rev-vdW-DF2 gives the BF adsorbate on Ru(0001) a net Bader charge on the adsorbate of -0.04 e, a work function change on adsorption (one adsorbate per 1.02 nm²) of 0.22 eV and a highest harmonic wavenumber of the adsorbate of 1240 cm-1.
r2SCAN with HSE06 band edges predicts that In on Si's site in Si2ON2 (Cmc21) (in the growth that favours it most, with chemical potentials relative to the elements of 0 eV for In and -1.69 eV for Si) (remark: not converged with the cell's size; not checked against measurements) has a formation energy with Fermi level at valence band top (charge -1) of 5.99 eV, a formation energy with Fermi level at valence band top (charge -2) of 12.47 eV and a formation energy with Fermi level in mid gap of 2.69 eV.